{"formula": "Fr2 S4 Sn1", "sg": "C2/m", "xc": "r2SCAN+rVV10", "energy above hull [meV/atom]": 16, "density [g/cm³]": 4.70, "formation energy with spin-orbit coupling [eV/atom]": -0.947}
{"formula": "Cu4 Nb3 Si4", "sg": "Immm", "xc": "r2SCAN meta-GGA", "mean Bader charge (Nb) [e]": 1.08, "mean Bader charge (Cu) [e]": -0.38, "mean Bader charge (Si) [e]": -0.43}
{"formula": "P2 Sc1 Se6", "sg": "R3", "xc": "r2SCAN+rVV10", "resistivity times mean free path along worst axis [×10⁻¹⁶ Ω m²]": 185, "spin polarisation of current [%]": -94}
{"formula": "Ba2SrHf2O7", "sg": "I4/mmm", "xc": "r2SCAN meta-GGA", "mean Bader basin volume (Ba) [Å³]": 23.9, "mean Bader basin volume (Sr) [Å³]": 17.2, "mean Bader basin volume (Hf) [Å³]": 9.6, "mean Bader basin volume (O) [Å³]": 14.6}
{"formula": "K1 La2 Nb1 O6", "sg": "C2/m", "xc": "r2SCAN shifted to the HSE06 gap", "refractive index at long wavelengths": 1.96, "electronic permittivity": 3.85, "refractive index at 589 nm": 2.00, "birefringence at long wavelengths": 0.021, "birefringence at 589 nm": 0.023, "Abbe number": 37}
{"formula": "Ir1 Ni1 Sn2", "sg": "Pnnm", "xc": "r2SCAN meta-GGA", "electrons per atom (filled shells, Ni 3d)": 8.9, "band centre from the Fermi level (filled shells, Ni 3d) [eV]": -1.71, "electrons per atom (filled shells, Ir 5d)": 8.2, "band centre from the Fermi level (filled shells, Ir 5d) [eV]": -2.79, "electrons per atom (filled shells, Sn 5s)": 1.5, "band centre from the Fermi level (filled shells, Sn 5s) [eV]": -7.60}
{"formula": "Sb2 Sc1 Zr1", "sg": "I41/amd", "xc": "r2SCAN+rVV10", "resistivity times mean free path along worst axis [×10⁻¹⁶ Ω m²]": 28.5}
{"formula": "Ir4 La1 Sr1", "sg": "F-43m", "xc": "r2SCAN meta-GGA", "absorption of a small sphere in water (400 to 700 nm) [μm²/μm³]": 15, "absorption of a small sphere in water (700 to 1350 nm) [μm²/μm³]": 2.4}
{"formula": "Au1 Zn15", "sg": "P-6m2", "xc": "r2SCAN meta-GGA", "bulk modulus [GPa]": 97}
{"formula": "4H-Ba0.5Sr0.5MnO3", "xc": "HSE06 hybrid DFT", "theoretical least direct gap [eV]": 3.44}
{"formula": "Al4 Ba2 Ge3 Zn1", "sg": "P-4m2", "xc": "r2SCAN meta-GGA", "theoretical band gap [eV]": 0.00}
{"formula": "Cu1 Ir3 La2 Sn4", "sg": "P-4m2", "case": "119Sn Mössbauer spectrum", "xc": "r2SCAN meta-GGA", "mean isomer shift against CaSnO3 or SnO2 [mm/s]": 1.57}